Calculated properties

WRu3 intermetallic in I4/mmm, #139 was studied in r²SCAN, where its reflectance (450 nm) equals 61 %, its reflectance (550 nm) equals 69 %, its reflectance (633 nm) equals 72 % and its reflectance (650 nm) equals 72 %. Within r²SCAN, Li3Al2 intermetallic in R-3m, #166 is found to have an elastic constant (C11) of 118 GPa, an elastic constant (C12) of 13.6 GPa, an elastic constant (C13) of 2.0 GPa, an elastic constant (C33) of 89.1 GPa, an elastic constant (C44) of 30.2 GPa and an elastic constant (C14) of -19.7 GPa. Within r²SCAN, the 193Ir Mössbauer spectrum of Sr2NiIr3As4 in P-4m2 is found to have a mean isomer shift against Ir metal of -0.04 mm/s. Sr2Au6Zn3 in R-3c was studied in r²SCAN, where its unscreened plasma energy of free electrons equals 4.40 eV, its least unscreened plasma energy over polarisations equals 4.29 eV, its plasmonic quality −ε1/ε2 at 633 nm equals 0.39, its sunlight absorbed by an opaque piece equals 32 %, its daylight through a 10 nm film equals 28 % and its width of hyperbolic range equals 0.00 eV. La4CoPt intermetallic in C2/c, #15 was studied in r²SCAN, where its energy of formation equals -0.4 eV/atom. Within HSE06, calcium selenite (CaSeO3) in P21/c, #14 is found to have a calculated band gap of 5.8 eV. MgHf4Co5 intermetallic in P4/mmm, #123 was studied in r²SCAN, where its mean Bader charge (Mg) equals 1.55 e, its mean Bader charge (Hf) equals 1.37 e and its mean Bader charge (Co) equals -1.41 e. Rb2KAsBr6 in Fm-3m was studied in r2SCAN+rVV10, where its mean Bader charge (Rb) equals 0.90 e, its mean Bader charge (K) equals 0.81 e, its mean Bader charge (As) equals 1.11 e and its mean Bader charge (Br) equals -0.62 e. Within r²SCAN, MgPt2Zn in P4/mmm is found to have a mean Bader charge (Mg) of 1.62 e, a mean Bader charge (Pt) of -1.14 e and a mean Bader charge (Zn) of 0.66 e. Within r²SCAN, the barium yttrium tin oxide Ba3YSn2O9 in P-3m1, #164 is found to have an electrons per atom (filled shells, Ba 5p) of 5.9, a band centre from the Fermi level (filled shells, Ba 5p) of -10.52 eV, an electrons per atom (filled shells, Y 4d) of 1.4, a band centre from the Fermi level (filled shells, Y 4d) of -2.10 eV, an electrons per atom (filled shells, Sn 5s) of 0.6 and a band centre from the Fermi level (filled shells, Sn 5s) of -6.01 eV. β-silver telluride was studied in r²SCAN, where its permittivity at 633 nm (ε1) equals 15 and its permittivity at 633 nm (ε2) equals 12. α-NaVO3 in C2/c was studied in r²SCAN, where its elastic constant (C11) equals 53.6 GPa, its elastic constant (C12) equals 27.2 GPa, its elastic constant (C13) equals 27.5 GPa, its elastic constant (C22) equals 40.0 GPa, its elastic constant (C23) equals 19.2 GPa and its elastic constant (C33) equals 120 GPa.